Task: estimate the r2SCAN+rVV10 shifted to the HSE06 gap result for C4H6Ag2Mo4N6O13 (P-1, triclinic).
Answer: n_∞ 2.09, high-frequency dielectric constant 4.36, real part of the complex refractive index at 589 nm 2.17, Δn(λ → ∞) 0.173, Δn at 589 nm 0.192 and threshold energy for direct absorption of 1 per micrometer 3.17 eV